Computed values

TPSS gives La₄B₂O₂N₃ (Cm) (remark: doubtful: it includes the strain energy of another functional's geometry) an energy of mixing from La4B2N5 and La4B2O5 in the C2/m structure of -28.84 meV/atom.